DFT results

When vacancy-assisted indium migration in Hf (No. 194) (occupying the Hf lattice site, associated with a missing Hf atom) is calculated with optB86b-vdW on r²SCAN geometries (remark: not checked against measurements), the migration barrier (within the (001) plane) is 0.92 eV, the upper bound on the migration barrier (in all three dimensions) is 1.01 eV, the top of the highest hop in which the guest moves (above the lowest guest-vacancy pair) is 0.92 eV and the solute-vacancy binding energy (positive if they attract) is 0.09 eV.